Simulation summary

electron-induced dipolar dissociation of gaseous BH₂(OH₂) into H⁻ and BH(OH₂)⁺ by r2SCAN-D4//ωB97X-D3(BJ) (remark: not checked against measurements; the neutral has a lower form) => thermochemical threshold energy at 0 K 9.71 eV
Mo(CO)(NO) adsorbed on Mo(321) by RPBE//rev-vdW-DF2 (remark: the same calculation in rev-vdW-DF2 missed its lab check; some starts fell apart, so it may be short-lived) => formation energy (against Mo(s), CH4(g), H2O(g), NH3(g) and H2(g)) 2.19 eV
a-InGaZnO₄ at a low density of 4.75 g/cm³, In atom (bonded to 5 O at 2.04 to 2.32 Å), pristine structure from quench run 4 by r²SCAN (remark: such values missed their lab check, which had only other elements; a learned potential made the glass; the sign means little, as η is near 1) => quadrupole coupling C_Q of ¹¹⁵In -310 MHz, field-gradient asymmetry η 0.95
second transition state in the aqueous cleavage of the Si-O bond of Si(OSi(OH)3)(OH)2-OSi(OH)3 (a cluster model of SiO2) by H3PO4, 3 further explicit waters, etchant at 1 mol/L, associative path; at this point: Si-O breaks and H transfer by B3LYP-D4/C-PCM => Si-O distance (bond to the leaving group) 1.875 Å, magnitude of the imaginary frequency 415 cm-1
amorphous SiO₂ surface with 4.1 OH groups per nm², band of the Si-O stretch of O bonded to Hf and Si (the lower in wavenumber of 2 such; one mode per cell) at the reacting site after the step O-H* + O-Hf(NEtMe)3* → (O)2Hf(NEtMe)2* + HNEtMe (earlier: Hf(NEtMe)4 binds at O-H and loses NEtMe as HNEtMe), computational cell 1.5 nm² in area by rev-vdW-DF2 (remark: one small patch, and a learned potential made the glass; the product may have lower forms) => mean length of the stretching bonds 1.624 Å
monoclinic ZrO2 (space group P21/c), F on O's site next to a vacancy of O, in its lowest form at each charge by HSE06 (remark: not checked against measurements) => relaxation volume (charge -1, Fermi level at the valence band top) 1.2 Å³, relaxation volume (charge -1, Fermi level at the conduction band bottom) 1.8 Å³, slope of the formation energy with tensile biaxial strain in the (001) plane (charge -1, Fermi level at the valence band top) -112 meV/%, slope of the formation energy with tensile strain under uniaxial stress along [100] (charge -1, Fermi level at the valence band top) -48 meV/%
C (carbon) (space group P6₃/mmc), graphite-type structure, uniaxial tension along [101̄0], all other stress components relaxed by optB88-vdW (remark: not checked against measurements) => engineering tensile strain at the peak stress 18.5 %
isolated neutral Ru–In atom pair, lab energies for Ru on stationary In, classical scattering off the repulsive wall of the lowest electronic state found by scalar-relativistic r2SCAN (remark: not checked against measurements) => nuclear stopping cross section (at 188 eV) 487 eV Å², nuclear stopping cross section (at 564 eV) 932 eV Å², nuclear stopping cross section (at 1880 eV) 1750 eV Å², nuclear stopping cross section (at 5641 eV) 2890 eV Å²
reaction of adsorbed H₂O with adsorbed O to give 2 adsorbed OH on Ru(101̄1) by rev-vdW-DF2 (remark: this method missed its lab check) => activation barrier from the separately adsorbed reactants 0.38 eV
anatase TiO2 with 4 F for O and 1 Ti vacancy in 8 formula units, lowest arrangement found, stress-free, space group P2, the ideal anatase cell's axes a ≤ b, single domain at 0 K and fixed strain by LDA (remark: the same calculation in r2SCAN+rVV10 missed its lab check) => permittivity between fields of ±1 MV/cm (along b) 46.8, polarization induced by 1 MV/cm (along b, in the stiffer sense) 3.99 μC/cm², energy density stored at 1 MV/cm (along b, in the stiffer sense) 1.97 J/cm³, polarization induced by 1 MV/cm (along b, in the softer sense) 4.12 μC/cm², energy density stored at 1 MV/cm (along b, in the softer sense) 2.05 J/cm³
PtS₂/Ga₂S₃ heterobilayer with polar α-In₂Se₃-type Ga₂S₃, 1×1 on 1×1 cells, the polar layer strained to fit by r2SCAN+rVV10 (remark: not checked against measurements) => biaxial strain of the α-In2Se3-type Ga2S3 layer -1.82 %, magnitude of the electrostatic potential step across a lone α-In2Se3-type Ga2S3 layer on this lattice 1.647 V, biaxial strain of the PtS2 layer 0.00 %
diamond cubic elemental silicon, zinc on a lattice site paired with a monovacancy (Zn(Si)–V(Si)), charge -1, spin 1/2, about Cs symmetry, nucleus: Si with 3 Si at 2.36 to 2.41 Å and 1 Zn at 2.76 Å, 3.62 Å from the atom with the most spin, mean of 2 alike by PBEsol on HSE06 geometries => net spin on the atom (in its Voronoi cell) 0.039 electrons
gaseous S(OH)(OiPr), name: hydroxo(isopropoxo)sulfur by binary-encounter-Bethe (BEB) theory on Hartree-Fock orbitals with an ωB97M-V threshold (remark: not checked against measurements) => total electron-impact ionization cross section at 70 eV 13.9 Å², total electron-impact ionization cross section at 100 eV 13.8 Å², total electron-impact ionization cross section at 200 eV 11.3 Å², total electron-impact ionization cross section at 500 eV 6.74 Å², total electron-impact ionization cross section at 1000 eV 4.12 Å²
H interstitial in 5:1:6 (In:Ga:Zn) amorphous In-Ga-Zn oxide, mean over 5 sites with 3 In around the hydroxyl's O, Fermi level at the conduction band minimum, against ½H2 by HSE06 (remark: a learned potential made the glass; not checked against measurements) => formation energy (charge +1) -0.99 eV
gas-phase dissociative ionization e⁻ + AlMe(NMe2) → Al(NMe2)⁺ + CH3 + 2 e⁻ by r2SCAN-D4//ωB97X-D3(BJ) (remark: not checked against measurements) => thermochemical threshold energy at 0 K 9.47 eV
gas-phase reaction [TaH5]2 → 2 TaH5 by a collision-limit estimate on ωB97M(2)//PBE0-D3(BJ) (remark: not checked against measurements) => log10 of an upper bound on the high-pressure rate constant in s⁻¹ (200 °C) -16.5, log10 of an upper bound on the high-pressure rate constant in s⁻¹ (300 °C) -10.4, log10 of an upper bound on the high-pressure rate constant in s⁻¹ (400 °C) -6.1
amorphous In-Ga-Zn-O (In:Ga:Zn = 4:2:3), O atom (bonded to 1 In and 3 Zn; 3.49 Å from the defect) at interstitial H (charge +1; as a hydroxyl; nearest metals Ga at 2.3 Å, Zn at 2.4 Å, Ga at 2.8 Å, In at 3.1 Å and Zn at 3.2 Å) by HSE06 on r2SCAN geometries (remark: such values missed their lab check; a learned potential made the glass) => quadrupole coupling C_Q of ¹⁷O 2.77 MHz
MeSH adsorbed on fluorinated α-Al2O3(0001), with 15.3 bridging F per nm², adsorbed as the whole molecule, 0.73 per square nanometre by r2SCAN+rVV10 => deformation energy of the surface 0.01 eV, deformation energy of the adsorbate 0.00 eV, interaction energy of the deformed adsorbate and surface -0.24 eV, nonlocal dispersion term of the adsorption energy -0.15 eV, zero-point energy change on adsorption 0.02 eV, highest harmonic wavenumber of the adsorbate 3141 cm-1
aqueous cleavage of the Si-O bond of Si(CH(CH3)2)(OH)2-OSiH3 (a cluster model of a low-k film or a silane's monolayer) by HF, 3 additional explicit water molecules, 1 M etchant, associative mechanism by ωB97M-V/SMD//B3LYP-D4 (remark: this method missed its lab check) => electronic energy of the reactant complex relative to the separated reactants -36.9 kJ/mol, electronic energy of the first transition state relative to the separated reactants (Si-F forms and H transfer) 1.2 kJ/mol, electronic energy of the first intermediate relative to the separated reactants (adduct) -9.3 kJ/mol, electronic energy of the second transition state relative to the separated reactants (H transfer) -8.2 kJ/mol, electronic energy of the second intermediate relative to the separated reactants (adduct) -18.8 kJ/mol, electronic energy of the third transition state relative to the separated reactants (Si-O breaks) -14.8 kJ/mol
non-crystalline Ga₂O₃, O atom (bonded to 3 Ga; 3.73 Å from the defect) at interstitial H (charge -1; as H on metal; nearest metals Ga at 1.6 Å, Ga at 1.9 Å, Ga at 2.8 Å, Ga at 2.9 Å and Ga at 2.9 Å) by r²SCAN (remark: such values missed their lab check; a learned potential made the glass; usually not the lowest form at this charge) => quadrupole coupling C_Q of ¹⁷O 5.42 MHz, field-gradient asymmetry η 0.13
Cl1 Ga4 La3 (space group I4/mcm), DFT-r2SCAN optimised crystal structure by r2SCAN + Boltzmann transport with a constant mean free path (remark: not checked against measurements) => transverse orbital magnetoresistance Δρ/ρ (averaged over three axes, with field times mean free path at 100 T nm) 3.2 %, transverse orbital magnetoresistance Δρ/ρ (averaged over three axes, with field times mean free path at 1000 T nm) 89 %, longitudinal orbital magnetoresistance Δρ/ρ (averaged over three axes, with field times mean free path at 100 T nm) 0.70 %, longitudinal orbital magnetoresistance Δρ/ρ (averaged over three axes, with field times mean free path at 1000 T nm) 11 %
CCCC(a) → 2 C2(a) over Ir(211) by RPBE//rev-vdW-DF2 => activation barrier from the adsorbed reactant 0.75 eV
clean (001) face of TiSi₂ in the C54 structure, F atom (bonded to Ti of the surface; one of 3 alike) of reacted SF6 (split into F3S (on Si) and 3 × F (on Ti)), surface coverage 0.64 nm⁻² by r2SCAN+rVV10 (remark: the thin slab distorts; the surface is metastable, as it has a lower form; other products may be lower) => bond length F-Ti (to the surface) 1.81 Å, height above the adsorbate-free surface's top heavy atom 1.9 Å
Ru/o-ZrO₂/Ru stack in short circuit ((111)-oriented Pca2_1 film, (0001)-oriented metal), thickness 6 cation layers, hcp-Ru strained to the film's in-plane lattice, single domain, abrupt interfaces, cubic fluorite as the polarization reference by LDA on r2SCAN+rVV10 geometries (remark: the same calculation in HSE06 missed its lab check) => electron barrier (interface that the polarization points away from) 1.34 eV, electron barrier (interface that the polarization points toward) 1.53 eV, hole barrier (interface that the polarization points away from) 2.44 eV, hole barrier (interface that the polarization points toward) 2.24 eV